First-principles data

rhombohedral CaPd2Sn intermetallic (R-3m) by HSE06 (remark: without LO-TO splitting) -> top zone-centre optical mode 215 1/cm
Ba2Sr2P2O (I4/mmm) by PBEsol -> a 4.824 Å, unit-cell parameter c 16.60 Å, density 4.539 g/cm3, mean nearest-neighbor separation 2.783 Å